Computed values

r²SCAN predicts that MgRu2As2 (I4/mmm) has a Ru 4d projected DOS at the Fermi level (states/eV per Ru atom) of 0.40, an As 4s projected DOS at the Fermi level (states/eV per As atom) of 0.040 and an As 4p projected DOS at the Fermi level (states/eV per As atom) of 0.15.